Calculated properties

Calculations on the reaction Mo(cyclo[CCHCHCHCHCH])* → Mo* + cyclo[CCHCHCHCHCH]* on Mo(110) with rev-vdW-DF2 yield a Mo-C distance in the transition state (breaking bond) of 2.63 Å, a magnitude of the transition state's imaginary frequency (rigid slab) of 4 cm-1, a net Bader charge on the adsorbate in the transition state of -1.04 e and a zero-point correction to the forward barrier of -0.01 eV.